DFT results

HSE06 hybrid DFT run on ZnPtF6 in R-3 finished: calculated direct band gap = 4.37 eV
HSE06 hybrid DFT run on VO2(B) in C2/m finished: calculated direct band gap = 1.36 eV